First-principles data

## zinc-blende InSb in F-43m, at 2 GPa
GGA-PBEsol results
incompressibility: 52 GPa
experiment: InSb (zincblende, F-43m) at ambient pressure: bulk modulus = 45.6 GPa (ultrasonic)